Computed values

Q: What does PBEsol on r²SCAN geometries give for Re on Zr's site in amorphous Ni50Zr50 (mean over sites) (remark: not checked against measurements; a learned potential made the glass; some hops differ from the host atom's; only 1 site gave a value; sites were chosen for an easy hop of the host's atom)?
A: The E$_b$(solute–V_Zr), neighbouring pair, positive for attraction is -0.14 eV.

Task: estimate the r²SCAN result for substitutional Sb on the Zr site in amorphous Ru$_{50}$Zr$_{50}$ (mean over sites) (remark: not checked against measurements; a learned potential made the glass; only 1 site gave a value; sites were chosen for an easy hop of the host's atom).
Answer: E$_b$(solute–V_Zr), neighbouring pair, positive for attraction 0.25 eV and migration energy for exchange with a neighbouring Zr vacancy 0.25 eV

Task: estimate the r²SCAN result for Hf on Zr's site in amorphous Ru50Zr50 (mean over sites) (remark: not checked against measurements; a learned potential made the glass; only 1 site gave a value; sites were chosen for an easy hop of the host's atom).
Answer: E$_b$(solute–V_Zr), neighbouring pair, positive for attraction -0.05 eV and migration energy for exchange with a neighbouring Zr vacancy 0.40 eV

Task: estimate the r²SCAN result for substitutional Ti on the Zr site in amorphous ZrB$_2$ (mean over sites) (remark: not checked against measurements; a learned potential made the glass; sites were chosen for an easy hop of the host's atom).
Answer: E$_b$(solute–V_Zr), neighbouring pair, positive for attraction -0.11 eV, migration energy for exchange with a neighbouring Zr vacancy 1.33 eV and vacancy-hop activation energy relative to Zr self-diffusion (migration barrier difference minus binding energy) 0.14 eV

Task: estimate the PBEsol on r²SCAN geometries result for substitutional Pt on the Zr site in amorphous Ni$_{50}$Zr$_{50}$ (mean over sites) (remark: not checked against measurements; a learned potential made the glass; only 1 site gave a value; sites were chosen for an easy hop of the host's atom).
Answer: E$_b$(solute–V_Zr), neighbouring pair, positive for attraction -0.28 eV and migration energy for exchange with a neighbouring Zr vacancy 0.67 eV